Calculated properties

With HSE06, we obtain for the (100) surface of Cd3TeS2 [Fdd2] (ending in Cd over CdTeS2, from the bulk band edges) an electron affinity of 4.5 eV.
With HSE06, we obtain for the (100) facet of Al(OH)2Br·2H2O [C2/c] (a half layer of H termination above a half layer of H and O, from the bulk band edges) an electron affinity of 0.8 eV.
With HSE06, we obtain for the (100) facet of antimony triselenide (Sb2Se3) [C2/m] (Se termination above Sb, from the bulk band edges) an electron affinity of 4.5 eV. In experiments on Sb2Se3 (Pnma), the electron affinity is 4.15 eV.
With HSE06, we obtain for the (11-1) facet of M-yttrium tantalate [C2/c] (O termination above Y, from the bulk band edges) an electron affinity of 0.7 eV.